DFT results

NaAgB$_2$Se$_4$ [I422, tetragonal] was studied in DFT (PBEsol), where its E$_f$ equals -0.22 eV per atom.
Within PET-OMat-S (machine-learned potential), FePdNi2 [P4/mmm] is found to have an E$_f$ of -0.06 eV per atom.
Within DFT (PBE), Mn2TiSnO6 [R3] is found to have an E$_f$ of -1.94 eV per atom.
Bi$_2$O$_3$ (bismuth sesquioxide) [Fdd2, orthorhombic] was studied in MACE-MPA-0 (machine-learned potential), where its E$_f$ equals -1.32 eV per atom. Measurements on Bi2O3 (P21/c) find a formation enthalpy of -577 kJ/mol (298 K).
TiIr2PtSi4 [Pm] was studied in DFT (PBEsol), where its E$_f$ equals -0.54 eV per atom.
the barium strontium hafnium oxide Ba$_2$SrHf$_3$O$_9$ [Cmmm, orthorhombic] was studied in MACE-MPA-0 (machine-learned potential), where its E$_f$ equals -3.52 eV per atom.
Li$_2$BiSbTe$_4$ [Pmma, orthorhombic] was studied in DFT (PBE), where its E$_f$ equals -0.41 eV per atom.
Within SevenNet-l3i5 (machine-learned potential), the barium cadmium sulfide BaCd$_2$S$_3$ [Cmmm, orthorhombic] is found to have an E$_f$ of -0.94 eV per atom.